Calculated properties

compound; space group; theory; formation energy per atom [eV atom⁻¹]
Ga3Ni2; P-3m1; PET-OMat-S (machine-learned potential); -0.40